Simulation summary

| crystal | method | remark | activation barrier relative to the adsorbed reactant [eV] |
|---|---|---|---|
| surface reaction CCHCHCCCO_ads → CCHCHCC_ads + CO_ads over Rh(211) | optB88-vdW//rev-vdW-DF2 | the same calculation in rev-vdW-DF2 missed its lab check | 0.24 |